{"compound": "a-InGaZnO4 (cooling rate 270 K/ps)", "system": "O atom (bonded to 1 Ga and 2 Zn; 3.02 Å from the defect) at interstitial H (charge +1; as a hydroxyl; nearest metals Zn at 2.4 Å, Zn at 2.5 Å, Ga at 2.6 Å, In at 2.8 Å and Zn at 2.8 Å)", "method": "LAK on r2SCAN geometries", "remark": "such values missed their lab check; a learned potential made the glass; includes a lasting rearrangement of the glass", "quadrupole coupling C_Q of ¹⁷O [MHz]": 5.10}
{"compound": "a-InGaZnO (In:Ga:Zn = 3:1:2)", "system": "O atom (bonded to 1 In and 2 Zn; 3.13 Å from the defect) at interstitial H (charge +1; as a hydroxyl; nearest metals Ga at 2.7 Å, In at 2.8 Å, In at 2.8 Å, In at 2.8 Å and Zn at 2.9 Å)", "method": "LAK on r2SCAN geometries", "remark": "such values missed their lab check; a learned potential made the glass; includes a lasting rearrangement of the glass", "quadrupole coupling C_Q of ¹⁷O [MHz]": 4.42}